| Crystal | System | Method | Remark | Arrhenius activation energy of molecular desorption (250 °C) [eV] | Log10 of the prefactor of molecular desorption in s⁻¹ (250 °C) | Log10 of the rate constant of molecular desorption in s⁻¹ (150 °C) | Log10 of the rate constant of molecular desorption in s⁻¹ (250 °C) | Log10 of the rate constant of molecular desorption in s⁻¹ (350 °C) |
|---|---|---|---|---|---|---|---|---|
| amorphous HfO2 with 6.7 OH per 100 Å² of surface | HfCl4 adsorbed on a full inhibitor layer of FC6H4NH2 (bound by FC6H4NH2 + OH* → C6H5NF* + H2O; 3.3 per nm²), less one molecule per cell,, 1.19 nm² of surface per supercell | transition-state theory on r²SCAN+rVV10 | not checked against measurements; one patch of a glass that a learned potential made; with estimated vibrations | 2.73 | 18.2 | -14.3 | -8.1 | -3.9 |